Sr₂DyNbO₆ [P2₁/c] by r²SCAN with HSE06 band edges (remark: only lower bounds) => p type limit above valence band 1.78 eV, n type limit below conduction band 0.01 eV
AgAsTeO₆ [P-31c] by r²SCAN with HSE06 band edges => p type limit above valence band 0.44 eV, n type limit below conduction band 0.41 eV